First-principles data

the gas-phase reaction Sc(iPr)3 → ScH(iPr)2 + propene by PBE0-D3(BJ) -> magnitude of the transition state's imaginary frequency 306 cm-1, C-H distance in the transition state (breaking bond) 1.938 Å, Sc-C distance in the transition state (breaking bond) 2.376 Å, Sc-H distance in the transition state (forming bond) 1.885 Å
the gas-phase reaction BMe3 + HF → BMe2F + CH4 by PBE0-D3(BJ) -> magnitude of the transition state's imaginary frequency 1075 cm-1, F-H distance in the transition state (breaking bond) 1.145 Å, B-C distance in the transition state (breaking bond) 1.745 Å, C-H distance in the transition state (forming bond) 1.392 Å, B-F distance in the transition state (forming bond) 1.697 Å
gas-phase reaction Zr(OMe)4 → ZrH(OMe)3 + HCHO by PBE0-D3(BJ) -> magnitude of the transition state's imaginary frequency 227 cm-1, C-H distance in the transition state (breaking bond) 2.493 Å, Zr-O distance in the transition state (breaking bond) 2.558 Å, Zr-H distance in the transition state (forming bond) 1.910 Å
the gas-phase reaction BiH2(NMe2) → BiH + HNMe2 by PBE0-D3(BJ) -> magnitude of the transition state's imaginary frequency 1395 cm-1, Bi-H distance in the transition state (breaking bond) 1.862 Å, Bi-N distance in the transition state (breaking bond) 2.288 Å, N-H distance in the transition state (forming bond) 1.562 Å